Calculated properties

HISS predicts that an O vacancy with added 2 H near the interface of Si4O5N2 on Si(001) (0.3 Å into the amorphous Si4O5N2 from interface 1) (remark: one site in one model; one charge is only metastable; the passivant doesn't stay bonded at the defect; the same calculation in HSE06 missed its lab check) has a transition level above valence band of Si (+2/0) of -0.60 eV and a transition level above valence band of Si (+1/0) of -1.47 eV.
hybrid DFT (HSE06) gives V_O near the interfaces of a HfO₂/SiO₂ bilayer on Si(001) (0.1 Å into the amorphous HfO2 from interface 2, the first interface of SiO2 with HfO2, at a site bonded to 2 Hf + 1 Si) (remark: one site in one model; one charge is only metastable; the glass itself may hold the carrier; a nearby site is lower; a lower state of another sort isn't counted; the defect moves or rebonds away from this site; not converged with the cell's size; this method missed its lab check) a transition level above valence band of Si (+1/0) of -0.18 eV, a transition level below conduction band of Si (+1/0) of 1.30 eV, a transition level above valence band of amorphous SiO2 (+1/0) of 3.33 eV, a transition level below conduction band of amorphous SiO2 (+1/0) of 4.14 eV, a transition level above valence band of amorphous HfO2 (+1/0) of 3.02 eV and a transition level below conduction band of amorphous HfO2 (+1/0) of 2.53 eV.